Calculated properties

Within r2SCAN+rVV10, monoclinic CmBO₃ [P2₁/m, no. 11] is found to have a volume per atom of 11.9 Å^3/atom.

CsKTeBr4 [Pmmm] was studied in r2SCAN meta-GGA, where its volume per atom equals 41.0 Å^3/atom.

Within r2SCAN meta-GGA, LiH5TeO6 [P1] is found to have a volume per atom of 8.3 Å^3/atom.

Within r2SCAN meta-GGA, cubic H8 Hf3 Li1 [Pm-3m, no. 221] is found to have a volume per atom of 8.4 Å^3/atom.